Crystal & Space group & System & Method & Remark & Result \\
\hline
TaMo3As4 & P-6m2 & +1% uniaxial strain along [0001] & MS2 & - & N(E) within ~0.2 eV of E$_F$ 0.361 states/eV per atom \\
orthorhombic NiSi & Pnma & (001) plane strained biaxially by -3% & DFT (PBE) & - & N(E) within ~0.2 eV of E$_F$ 0.312 states/eV per atom; average in-plane normal stress (+ tensile, − compressive) -9.238 GPa \\
Ba$_2$Pd$_4$PSb$_3$ & P4mm & in the Ba$_2$Pd$_4$PAs$_3$ lattice & DFT (PBE) & - & N(E) within ~0.2 eV of E$_F$ 0.404 states/eV per atom \\
InBAs$_2$ & P3m1 & - & RPBE & - & N(E) within ~0.2 eV of E$_F$ 0.146 states/eV per atom \\
In$_4$NAs$_3$ & Pmm2 & (010) plane strained biaxially by -2% & DFT-LDA & - & N(E) within ~0.2 eV of E$_F$ 0.060 states/eV per atom; strain energy per atom 7.869 meV atom⁻¹; average in-plane normal stress (+ tensile, − compressive) -2.562 GPa \\
PdNiSi$_2$ & P4mm & - & LDA (VWN) & - & N(E) within ~0.2 eV of E$_F$ 0.274 states/eV per atom; mean carrier speed at the Fermi energy 6.516 10⁵ m/s \\
TiNiGe & P4/nmm & - & DFT (PBE) & - & N(E) within ~0.2 eV of E$_F$ 0.497 states/eV per atom \\
PbSi$_3$C$_2$Ge$_2$ & Cm & (001) plane strained biaxially by +1%, remaining dimensions unchanged & GFN1-xTB (tight binding) & - & N(E) within ~0.2 eV of E$_F$ 0.192 states/eV per atom \\
AgCu$_2$Al & F-43m & at a pressure of 6 GPa & WC & - & N(E) within ~0.2 eV of E$_F$ 0.258 states/eV per atom; mean carrier speed at the Fermi energy 12.52 10⁵ m/s \\
Co$_3$PtSi$_4$ & R3 & under uniaxial strain of +2% in the [0001] direction, other dimensions fixed & DFT (PBE) & - & N(E) within ~0.2 eV of E$_F$ 0.449 states/eV per atom; uniaxial normal stress (compression negative) 6.363 GPa \\
VTe$_2$ & - & two-dimensional (2D) nanosheet & DFT (PBE) & doubtful & N(E) within ~0.2 eV of E$_F$ 0.646 states/eV per atom; max. atomic spin moment m$_s$ 0.625 Bohr magnetons \\
C54 TiGe$_2$ & Fddd & - & PW91 & - & N(E) within ~0.2 eV of E$_F$ 0.366 states/eV per atom \\